compound	method	remark	bond dissociation energy at 0 K [eV]
dissociation of OsF<sub>4</sub> into OsF<sub>3</sub> and F in the gas phase	B2GP-PLYP-D3(BJ)//ωB97X-D3(BJ)	not checked against measurements; a ground state's spin is unsure	4.24
dissociation of RuH(CO)<sub>2</sub> into Ru(CO)<sub>2</sub> and H in the gas phase	ωB97M-V//ωB97X-D3(BJ)	not checked against measurements	2.81
the gas-phase dissociation RhOCl → RhCl + O	PBE0-D3(BJ)//ωB97X-D3(BJ)	not checked against measurements	3.72
the gas-phase dissociation SnH(NH2)2 → Sn(NH2)2 + H	CCSD(T)//ωB97X-D3(BJ)	not checked against measurements	1.01
gas-phase dissociation ZnEt(OMe) → Zn(OMe) + C2H5	r²SCAN-D4//ωB97X-D3(BJ)	not checked against measurements	2.70
gas-phase dissociation GaCl(NMe2)2 → Ga(NMe2)2 + Cl	r²SCAN-D4//ωB97X-D3(BJ)	not checked against measurements	4.45
the gas-phase dissociation AlMe2(nPr) → AlMe2 + nPr	B2GP-PLYP-D3(BJ)//ωB97X-D3(BJ)	not checked against measurements	3.25
dissociation of AsCl<sub>2</sub>(NCO) into AsCl(NCO) and Cl in the gas phase	r²SCAN-D4//ωB97X-D3(BJ)	not checked against measurements	3.19